Q: What does HSE06 give for Zn₂PbO₄ [Cmmm]?
A: The calculated electronic band gap is 1.49 eV.

Task: estimate the mBJ result for Al₄PAs₂Sb [P4̄2m].
Answer: calculated electronic band gap 1.31 eV